Within r2SCAN+rVV10, a Si dangling bond (backed by three Si, a centre of the Pb family) near the interface of SiO2 on Si0.75Ge0.25(110) strained to Si (0.9 Å into the Si0.75Ge0.25 from interface 1, total charge 0, reaction: Si• + H2 → Si-H + H) (remark: one path at one site in one model; the released atom ends up bonded, not free; the reactants have a lower arrangement; the same calculation in HSE06 missed its lab check) is found to have an Ea (forward) of 0.82 eV.
Within HSE06 on r2SCAN geometries, a Zn atom (bonded to 4 O; 2.45 Å from the defect) at interstitial H (charge +1; as a hydroxyl; nearest metals Zn at 2.4 Å, Zn at 2.6 Å, Zn at 2.6 Å, In at 2.7 Å and Zn at 2.8 Å) in amorphous ternary oxide containing indium and zinc in a mole ratio of 1 to 2 (remark: such values missed their lab check; a learned potential made the glass; the sign means little, as η is near 1) is found to have an electric quadrupole interaction constant C_Q(⁶⁷Zn) of -22.3 MHz.
Within HISS, Sn replacing Ga, with added F, close to the interface of the a-SiO₂/a-InGaZnO₄ heterostructure, model no. 2 (within non-crystalline InGaZnO₄, 6.3 Å from interface no. 1) (remark: one site in one model; includes a wider rearrangement of the stack; not checked against measurements) is found to have an energy released on binding a free F atom, with the Fermi level at the valence-band maximum of amorphous InGaZnO₄ of 1.21 eV, an Eb(F) at EF = midgap of a-InGaZnO₄ (vs. free F atom, Eb > 0 means bound) of 2.98 eV and a binding energy of F relative to a free F atom (positive if bound), Fermi level at the CBM of amorphous InGaZnO₄ of 4.76 eV.
gaseous GeEt4 (name: tetraethylgermane) was studied in r2SCAN-D4//ωB97X-D3(BJ) (remark: not checked against measurements), where its vertical ionization energy equals 8.71 eV and its adiabatic IP equals 8.05 eV.
Within r²SCAN, an O atom (bonded to 2 In and 2 Zn; 3.78 Å from the defect) at interstitial H (charge -1; as H on metal; nearest metals Ga at 1.6 Å, Zn at 1.8 Å, Zn at 2.9 Å, Zn at 3.2 Å and Zn at 3.3 Å) in am-InGaZnO₄ (remark: not checked against measurements; a learned potential made the glass; the structure isn't a minimum in HSE06; usually not the lowest form at this charge; without the cell's charged background, about 0.2 eV higher per unit of positive charge; with the core hole its sign may differ) is found to have an O 1s binding energy shift without final-state effects, relative to the O average in the defect-free film of 0.39 eV and a change in the atom's initial-state O 1s binding energy on introducing the defect of 0.10 eV.
F_Ta in TaSi₂(101̄2) (Si-terminated, site depth 0.8 Å) (off-site relaxation of F) was studied in rev-vdW-DF2 (remark: this method missed its lab check on pure metals; metastable, as the impurity lies lower away from the site), where its formation energy of substitutional F on the Ta site relative to HF(g) − 1/2 H₂(g) and Ta(s) equals 1.50 eV and its segregation energy relative to the equivalent site 4.2 Å below the surface (negative if this site is favored) equals -2.69 eV.
lutetium-doped ZrO₂ in the polar Pca2_1 phase, Lu on 18.8% of cation sites with compensating V_O on 4.69% of O sites (zero pressure, one Zr₂₆Lu₆O₆₁ SQS) was studied in r2SCAN+rVV10 (remark: not checked against measurements; the polar phase is strongly distorted), where its unit-cell edge length a equals 5.225 angstrom, its b-axis lattice constant equals 5.119 angstrom and its cell length c equals 5.131 angstrom.
Within PBEsol on HSE06 geometries, the C_Si–Coᵢ complex in diamond cubic Si (Fd3̄m, No. 227) (charge 0, spin 1/2, about C2v symmetry, nucleus: Si with 4 Si at 2.35 to 2.36 Å, 4.56 Å from the atom with the most spin, mean of 4 alike) is found to have a ∫(ρ↑ − ρ↓) dV over the atom's Voronoi cell of 0.013 electrons.
Within ωB97M-V/SMD//B3LYP-D4, the aqueous cleavage of the Si-Si bond of SiF-Si at a corner of a ten-atom cage cut from silicon and capped with H, as on a (111) face (a cluster model of silicon) by F⁻ (associative pathway, 3 additional explicit waters, etchant concentration 1 mol/L) (remark: this method missed its lab check; in ωB97M-V/SMD it lies below a neighboring minimum, so is no barrier from that side) is found to have a G(TS1) − G(separated reactants) for Si–F formation at 25 °C of 30.1 kJ mol⁻¹.
Within scalar-relativistic CCSD(T), an isolated pair of neutral Zr and Ta atoms (lowest electronic state found, head-on collision, by centre-of-mass energy) (remark: not checked against measurements) is found to have a distance of closest approach at 300 eV of 0.935 angstrom, a distance of closest approach at 1000 eV of 0.699 angstrom and a distance of closest approach at 3000 eV of 0.516 angstrom.
Al_Hf in tetragonal HfO₂ was studied in DD-RSH-CAM (remark: this method missed its lab check), where its (+/-) thermodynamic transition level above the valence band edge equals 2.21 eV and its (+/-) thermodynamic transition level below the conduction band edge equals 5.10 eV.
A surface Mo atom (bonded to 10 Mo, and to C and Pt of the adsorbate; level with the adsorbate-free surface's top heavy atom) beside intact adsorbed Pt(MeCp)Me3 on uncovered (110) face of molybdenum (at a coverage of 0.89/nm²) was studied in r2SCAN on r2SCAN+rVV10 geometries (remark: partly dissociated, with a bond stretched by over 18%), where its Mo Bader charge (ground state) equals 0.22 e and its Bader charge on Mo in the core-hole state, including the charge of the hole equals -0.23 e.